DFT results

| compound | system | method | remark | result |
|---|---|---|---|---|
| gas-phase ligand-exchange reaction BCl3 + BH3 → BHCl2 + BH2Cl | - | CCSD(T)//ωB97X-D3(BJ) | not checked against measurements | molar reaction enthalpy ΔrH at T = 298 K -26.7 kJ/mol |
| GaAs (F-43m) with S on 1.56% of the As sites (3.4×10²⁰ cm⁻³) | periodic array of neutral dopants, at the undoped r2SCAN lattice, no spin-orbit coupling | TASK on r2SCAN geometries | not checked against measurements | valence-band shift ΔEv relative to the undoped crystal, aligned at the host cores -0.036 eV; spectral weight retained by the valence band edge 98 %; S contribution to the valence band maximum 0.5 %; CBM shift upon doping, with host-core alignment -0.112 eV; spectral weight PKm(k) of the conduction band edge state 85 %; projection of the CBM state onto S 2.6 % |
| initially bare amorphous HfO2, after adsorbing 7.5 HBr per nm² | 1.20 nm² cell | r2SCAN+rVV10 | a rebuilt layer, which a real surface needn't reach; one patch of a glass that a learned potential made | mean net Bader charge before modification, lifted surface Hf atoms bonded to 5 added Br atoms 2.67 e; mean Bader charge on the modified surface, lifted Hf bonded to 5 added Br 2.37 e; average length on the unmodified surface of the back bonds to O that stay intact, for surface Hf later lifted and bonded to 5 added Br 2.026 Å; mean interatomic distance r(Hf–O) in the modified structure for intact back bonds of outward-displaced surface Hf coordinated by 5 added Br 2.090 Å |
| pristine ruthenium (0001) substrate | O atom (bonded to 2 H, and to Ru of the surface) of intact adsorbed H2O, adsorbed at an areal density of 0.99/nm² | r2SCAN ΔSCF on r2SCAN+rVV10 geometries | not checked against measurements | EB(O 1s) + Φ(adsorbate-free surface) − EB(O 1s of O bonded to 2 H in gas-phase H2O) -1.63 eV; initial-state O 1s CLS vs O bonded to 2 H in H2O(g), after adding Φ of the adsorbate-free surface 2.43 eV; core-hole screening part of ΔEB(O 1s) relative to O coordinated by 2 H in H2O(g), with the adsorbate-free work function Φ added -4.06 eV |
| wet-etch reaction in which liquid water breaks the Ge-Ge bond of germanium modeled as a Ge(OH)3-GeH3 cluster | associative route in pure H₂O, 3 explicit waters in addition to the reactants | ωB97M-V/C-PCM//B3LYP-D4 | this method missed its lab check; ωB97M-V's barriers for Ge and SiGe are far above those from measured etch rates | ΔG‡ at 25 °C (maximum rise in G from the reactants or any prior minimum) 162.9 kJ/mol; log10 of the Eyring rate constant per bond (s⁻¹) in pure water at 25 °C -15.7 |
| gas-phase dissociation 4-CF3C6H4NH2 → C7H4F3 (SMILES FC(F)(F)c1cc[c]cc1) + NH2 | parent molecule: 4-(trifluoromethyl)aniline | r2SCAN-D4//ωB97X-D3(BJ) | not checked against measurements | D_0 4.28 eV |
| BCl3 adsorbed on α-cristobalite SiO2(101) with a mixed termination of 2.4 trimethylsiloxy and 2.4 OH nm⁻² | non-dissociative adsorption, θ = 0.61 nm⁻² | HSE06-D3//r2SCAN+rVV10 | not checked against measurements; distant slab atoms move, so it may depend on the cell's size; one of several forms of this termination; at best metastable, as a reacted form is lower in r2SCAN+rVV10 | adsorption energy E_ads (negative = exothermic) -0.59 eV |
| Cl_O in amorphous In-Ga-Zn-O (In:Ga:Zn = 2:1:2) | on O site, pre-defect bond distances 2.01 Å to Zn and 2.08/2.19/2.24 Å to In | DD-PBE0 | a learned potential made the glass; not checked against measurements; one site in one model; the ion has left its site, so it's more like an interstitial near a neutral vacancy | (+/-) CTL below the CBM -0.12 eV |
| amorphous indium zinc oxide with an atomic In:Zn ratio of 1:3 | O atom (neighbours Zn at 1.90 Å (which has 4 O), Zn at 1.92 Å (3 O), Zn at 2.13 Å (5 O), Zn at 2.16 Å (5 O); 3.42 Å from the defect) at an O vacancy (charge +1; the missing O was bonded to 1 In and 3 Zn; nearest metals Zn at 1.8 Å, Zn at 2.0 Å, Zn at 2.4 Å, In at 2.6 Å and Zn at 3.1 Å) | HSE06 on r2SCAN geometries | a learned potential made the glass; it may ionize in a larger cell; this form is never the stable one in HSE06 | s-orbital spin population in the atom's PAW sphere 0.003 electrons; p spin population ρp inside the atom's PAW sphere 0.032 electrons |
| gas-phase reaction SnH2(OH2) → SnH2 + H2O | - | a collision-limit estimate on PBE0-D3(BJ) | not checked against measurements | maximum possible log10 k∞ at 200 °C, k∞ in s⁻¹ 10.4; maximum possible log10 k∞ at 300 °C, k∞ in s⁻¹ 11.4; maximum possible log10 k∞ at 400 °C, k∞ in s⁻¹ 12.0 |
| the aqueous cleavage of the Si-Si bond of SiHF2-SiH3 (a cluster model of silicon) by OH⁻ | 3 further explicit waters, etchant at 1 mol/L, associative path | DLPNO-CCSD(T)/CBS//B3LYP-D4 plus ωB97M-V/SMD solvation | this method missed its lab check; the change with temperature is unreliable | log10 of the pseudo-first-order Eyring rate constant per bond in s⁻¹ at 80 °C and 1 mol/L etchant 5.7 |
| free-standing (011) slab of polar orthorhombic (Pca21) Hf0.5Zr0.5O2 with 8 cation layers | P ∥ c, alternating Hf/Zr planes, 2 × (OH⁻ on the P+ face, H⁺ on the P− face) adsorbed per 37 Å² | r2SCAN on r2SCAN+rVV10 geometries | not checked against measurements; includes the effect of the field from its faces' net charge | slab energy in excess of the bulk crystal and free H2O at 0 K, divided by the total area of both surfaces 1.058 J/m2; energy with respect to the bulk monoclinic (P21/c) phase and isolated H2O at 0 K 364.0 meV per cation |